{"compound": "Cs₃H₃S₂", "space_group": "P4/mmm", "method": "r2SCAN+rVV10", "density [g/cm³]": 3.66, "energy above competing phases [meV/atom]": 71, "cohesive energy [eV/atom]": 2.71}